## MoNiSiGe in Pmm2
PBE results
formation energy: -0.1 eV/atom